r2SCAN meta-GGA predicts that MgSc2MoO6 (R3) has a calculated largest gap near EF of 2.512 eV and a calculated ε(lowest unoccupied) − ε(highest occupied) of 0.228 eV.
HSE06 hybrid DFT gives the point defect Ag_Al in ZnAl2O4 spinel (25% Ag-doped) (remark: doubtful: a missing or small moment may come from starting with too little spin, or none) a calculated largest gap near EF of 2.715 eV and a calculated ε(lowest unoccupied) − ε(highest occupied) of 0.000 eV.